compound & case & functional & remark & result \\
\hline
Si(100)-(2×1), with one Cl on each dimer atom & etch step (*Ge)2SiCl2 + Cl2(g) → (*Ge)SiCl3 + *GeCl (Cl2 breaking the Si-Ge back bond; once the site has reacted with 1 Cl2; Ge in place of two of the site's Si neighbours), 1.18 nm² cell & r2SCAN+rVV10 & includes the strain of a crowded layer & length of the new Si-Cl bond in the product 2.07 Å; length of the new Ge-Cl bond in the product 2.26 Å \\
α-cristobalite SiO2(101) with 2.4 OSiMe3 and 2.4 OH per nm² & etch step (*O)Si(CH3)3 + HCl(g) → (*O)SiCl(CH3)2 + CH4(g) (HCl replacing CH3), 1.63 nm² cell & r2SCAN+rVV10 & - & length of the new Si-Cl bond in the product 2.07 Å \\